DFT results

[SevenNet-0 (machine-learned potential)] AcCN2F (space group P21/m): isotropic shear modulus μ (Hill approximation) = 20.83 GPa, E_VRH = 56.59 GPa, isotropic Poisson ratio (VRH) = 0.358, polycrystalline P-wave velocity = 3.886 km s⁻¹, speed of sound (shear waves, polycrystal) = 1.825 km s⁻¹, Debye temperature derived from elastic moduli = 246.9 K
[EAM (force field)] Cu4Ag5 (space group P-3m1) (remark: without LO-TO splitting): ω_max(Γ) = 257 cm⁻¹
[DFT-r2SCAN] Nb2Ta6CN3 (space group P2/m), neutral Ta vacancy (VTa) (site 2 of 3), pure-element reservoirs, 24-atom supercell: E_form = 2.6 eV
[EAM (force field)] Cu2Ni3Co (space group P4mm): isotropic shear modulus μ (Hill approximation) = 75.23 GPa, E_VRH = 194.8 GPa, elastic stiffness constant C11 = 283.8 GPa, elastic stiffness constant C12 = 62.52 GPa, elastic stiffness constant C13 = 128.7 GPa, elastic stiffness constant C33 = 214.4 GPa
[DFT-PBEsol] ordered Mg0.5Cd0.5Te (space group R3m), (11-20) face, 9.2 Å slab: calculated lowest direct band-gap energy E_dir = 1.907 eV
[DFT (LDA)] fcc Fe (space group Fm-3m) (remark: doubtful): electronic DOS in a window of about ±0.4 eV centered on the Fermi energy = 1.577 states/eV per atom, largest on-site spin moment = 0.000 μ_B [experimental value: ordered moment 0.7 μB (γ (fcc), for Fe, approximate, metastable γ-Fe at low temperature)]
[SCAN] In3Ga2P2Sb3 (space group Cm): calculated energy of the lowest unoccupied state relative to the highest occupied state = 0.000 eV
[DFT-HSE06] CoTi3Zr3SeS (space group P-6): atomic volume = 17 Å^3/atom
[BLYP] ZnAgCuBr4 (space group P222): electron effective mass = 0.27 mₑ
[DFT-r2SCAN] ordered Si0.5Ge0.5 (space group P21/m), neutral antisite Ge on the Si sublattice (GeSi) (next to 3 Ge and 1 Si), Ge-rich environment, 48 atoms per supercell: E_form = 0.0 eV
[OFR2] Pb3CdZr5 (space group P63/mcm), neutral Cd vacancy (VCd), pure-element reservoirs, 36-atom supercell (remark: doubtful: it includes the strain energy of another functional's geometry): E_form = 0.9 eV
[DFT-r2SCAN] PdSrGe3 (space group I4mm), Cd-on-Pd substitution (CdPd), 1 out of 5: electronic DOS in a window of about ±0.4 eV centered on the Fermi energy = 0.297 states/eV per atom